Simulation summary

[r²SCAN+rVV10] bare TiN(100), reaction SiMe2(tBu)(NMe2) → C8H20NSi* + H* (by C-H scission, with the H going to the surface's N; SiMe2(tBu)(NMe2) = (tert-butyl)(dimethylamino)dimethylsilane), 1.16 nm² cell (remark: not checked against measurements): reaction energy with the products still adsorbed, referenced to the separated reactants = -0.19 eV